first transition state in the aqueous cleavage of the Si-H bond of Si(SiH3)3-H (a cluster model of silicon) by HF2⁻, 2 further explicit waters, etchant at 1 mol/L, associative path; at this point: Si-F forms | ωB97M-V/SMD//B3LYP-D4 | Si–H(leaving group) Wiberg bond index: 0.94 | intrinsic atomic orbital partial charge on the central silicon atom: 0.20 e | IAO atomic charge on the departing H atom: -0.12 e | Wiberg bond order (WBO) of the forming silicon–fluorine bond: 0.13
intermediate in the aqueous oxidation of the Si-H bond of SiF3-H by H2O2 with HCl, 3 further explicit waters, etchant at 1 mol/L, its parts already together, multistep oxidation; at this point: adduct | ωB97M-V/SMD//B3LYP-D4 | Si–H(leaving group) Wiberg bond index: 0.81 | intrinsic atomic orbital partial charge on the central silicon atom: 1.78 e | IAO atomic charge on the departing H atom: -0.24 e | Wiberg bond index of the newly formed Si–O bond: 0.49
intermediate in the aqueous cleavage of the Si-H bond of Si-H on the dimer of a nine-atom cage cut from Si(100) and capped with H (a cluster model of silicon) by HF2⁻ with NH4⁺, 3 further explicit waters, etchant at 1 mol/L, its parts already together, associative path; at this point: adduct | ωB97M-V/SMD//B3LYP-D4 | Si–H(leaving group) Wiberg bond index: 0.91 | intrinsic atomic orbital partial charge on the central silicon atom: 0.32 e | IAO atomic charge on the departing H atom: -0.13 e | Wiberg bond index of the newly formed Si–F bond: 0.21
second transition state in the aqueous cleavage of the Si-H bond of SiH(NH2)2-H (a cluster model of hydrogen-rich nitride or polysilazane) by OH⁻, 3 further explicit waters, etchant at 1 mol/L, associative path; at this point: Si-H breaks | ωB97M-V/SMD//B3LYP-D4 | Si–H(leaving group) Wiberg bond index: 0.18 | intrinsic atomic orbital partial charge on the central silicon atom: 1.47 e | IAO atomic charge on the departing H atom: -0.57 e
first intermediate in the aqueous cleavage of the Si-H bond of Si(OH)3-H by acid hydrolysis with H3O⁺, 3 further explicit waters, etchant at 1 mol/L, associative path; at this point: adduct | ωB97M-V/SMD//B3LYP-D4 | Si–H(leaving group) Wiberg bond index: 0.83 | intrinsic atomic orbital partial charge on the central silicon atom: 1.66 e | IAO atomic charge on the departing H atom: -0.22 e
the intermediate in the aqueous cleavage of the Si-H bond of SiH2(OH)-H by water, 3 further explicit waters, in pure water, associative path; at this point: adduct | ωB97M-V/SMD//B3LYP-D4 | Si–H(leaving group) Wiberg bond index: 0.87 | intrinsic atomic orbital partial charge on the central silicon atom: 1.02 e | IAO atomic charge on the departing H atom: -0.24 e
second transition state in the aqueous cleavage of the Si-H bond of Si(SiH3)3-H (a cluster model of silicon) by water, 4 further explicit waters, in pure water, associative path; at this point: Si-H breaks and 2 H transfers | ωB97M-V/SMD//B3LYP-D4 | Si–H(leaving group) Wiberg bond index: 0.49 | intrinsic atomic orbital partial charge on the central silicon atom: 0.35 e | IAO atomic charge on the departing H atom: -0.32 e
first transition state in the aqueous oxidation of the Si-H bond of Si(OH)3-H by H2O2 with HCl, 3 further explicit waters, etchant at 1 mol/L, its parts already together, multistep oxidation; at this point: Si-O forms and 2 H transfers | ωB97M-V/SMD//B3LYP-D4 | Si–H(leaving group) Wiberg bond index: 0.84 | intrinsic atomic orbital partial charge on the central silicon atom: 1.63 e | IAO atomic charge on the departing H atom: -0.22 e | Wiberg bond order (WBO) of the forming silicon–oxygen bond: 0.45